DFT results

formula & space group & theory & ΔE vs. competing phases [meV per atom] \\
\hline
Cs2Pt3CdTl4 & P6/mmm & r2SCAN & -17 \\